With PET-MAD-S 1.6 (machine-learned potential), we obtain for Mg2Hg4SeS5 (P1) a speed of sound (shear waves, polycrystal) of 1.573 km s⁻¹ and a θD^el of 179.4 K.
Calculations on In2PtPd3Ca4 (P1, no. 1) with PET-OMAD-S (machine-learned potential) yield a speed of sound (shear waves, polycrystal) of 1.953 km s⁻¹ and a θD^el of 231.7 K.